DFT results

DFT (r2SCAN) predicts that rhombohedral GaZn2CuSe4 [R3m, No. 160] (+1% biaxial strain in the (0001) plane) has an ε_zz (z normal to the (0001) plane) of -0.663 %.
PBE+D3(BJ) gives rhombohedral Cu3KO2 [R-3m, No. 166] (at 2.5 GPa) a conduction-band effective mass of 1.31 m0.
Experiment gives unstrained Rb3Sb (β, Fm-3m) a band gap of 1.0 eV. rSCAN predicts that hexagonal Rb3Sb [P63/mmc, No. 194] (+2.4% biaxial strain in the (0001) plane, other dimensions held) has a theoretical lowest direct bandgap of 0.444 eV.
DFT (PBEsol) gives HfZrO4 [P4/mmm] a mass density of 8.638 g/cm^3, a mean nearest-neighbour distance of 2.180 Å, an a of 3.566 Å, a c-axis lattice parameter of 5.044 Å and an avg. NN distance at the Zr site (8 neighbors) of 2.190 Å.
MACE-MPA-0 (machine-learned potential) gives cubic PbZr3Ba4O12 [Im-3m, No. 229] a V/N of 15.7 A^3/atom.
In the lab, Ge (Fd-3m) shows a shear modulus of 56.4 GPa (isotropic-solid value), a Young's modulus of 130 GPa, a C11 of 126 GPa (cubic, single crystal), a C12 of 47.9 GPa (diamond, single crystal), a C44 of 67.1 GPa (single crystal, 298 K) and a Poisson's ratio of 0.27 (298 K). WC predicts that diamond-cubic Ge [Fd-3m] has a Hill shear modulus of 46.11 GPa, a Hill-averaged Young's modulus of 112.9 GPa, an elastic stiffness c11 of 114.1 GPa, an elastic stiffness c12 of 45.17 GPa, an elastic stiffness c44 of 56.05 GPa and a Voigt-Reuss-Hill Poisson ratio ν_VRH of 0.224.
MACE-MPA-0 (machine-learned potential) predicts that Li2CaSi [Pm-3m] has a Hill shear modulus of 16.43 GPa, a Hill-averaged Young's modulus of 42.11 GPa, a frequency of the highest optical mode at Γ in the computed cell of 451.4 1/cm, an energy per atom referenced to the Fm-3m atomic arrangement of 226.0 meV/atom, a Voigt-Reuss-Hill Poisson ratio ν_VRH of 0.281 and a longitudinal wave velocity of the polycrystalline aggregate of 5.662 km s⁻¹.
r2SCAN+D3(BJ) gives orthorhombic PtZrSi [Pnma, No. 62] (+3% biaxial strain in the (001) plane) a strain energy of 31.41 meV/atom and a half-trace of the in-plane stress tensor (compression negative) of 9.829 GPa.